Simulation summary

* polar o-HfO<sub>2</sub> with 3.12% of the cations replaced by Sr and 1.56% of the O sites left vacant as compensation, coherent with the (001) plane of the polar phase at 0% biaxial strain, in its own most stable orientation, one SQS supercell (Hf<sub>31</sub>SrO<sub>63</sub>): r²SCAN+rVV10 mean Bader net atomic charge on strontium 1.59 e, mean Bader net atomic charge on hafnium 2.73 e, mean Bader net atomic charge on oxygen -1.37 e
* antipolar orthorhombic (Pbca) ZrO2 with Sr on 3.12% of the cation sites and compensating vacancies on 1.56% of the O sites, clamped to the polar phase's (111) plane at -2% biaxial strain, in its own lowest orientation, one quasi-random Zr31SrO63 cell: r²SCAN+rVV10 mean Bader net atomic charge on strontium 1.59 e, mean Bader net atomic charge on zirconium 2.68 e, mean Bader net atomic charge on oxygen -1.34 e
* tetragonal (P42/nmc) Hf<sub>0.5</sub>Zr<sub>0.5</sub>O<sub>2</sub>:Sr with Sr at a cation-site fraction of 3.12% and compensating V_O at an O-site fraction of 1.56%, coherent with the (111) plane of the polar phase at +1% biaxial strain, in its own most stable orientation, one SQS supercell (Zr<sub>16</sub>Hf<sub>15</sub>SrO<sub>63</sub>): r²SCAN+rVV10 (remark: the tetragonal cell is distorted, and is tetragonal only on average) mean Bader net atomic charge on strontium 1.60 e, mean Bader net atomic charge on hafnium 2.73 e, mean Bader net atomic charge on zirconium 2.69 e, mean Bader net atomic charge on oxygen -1.36 e